{"formula": "monoclinic Ba₂InGe", "sg": "P2₁/m", "xc": "DFT-r2SCAN", "bulk over shear modulus": 1.60, "longitudinal sound speed [km/s]": 3.17, "transverse sound speed [km/s]": 1.85, "mean sound speed [km/s]": 2.05, "Debye temperature [K]": 183, "minimum lattice thermal conductivity [W/(m K)]": 0.34}
{"formula": "rhombohedral AgIn₃Sn₂Se₈", "sg": "R3m", "xc": "r²SCAN+rVV10", "remark": "metallic, and in good metals electrons carry most of the heat", "bulk over shear modulus": 7.34, "longitudinal sound speed [km/s]": 3.32, "transverse sound speed [km/s]": 1.13, "mean sound speed [km/s]": 1.28, "Debye temperature [K]": 127, "minimum lattice thermal conductivity [W/(m K)]": 0.34}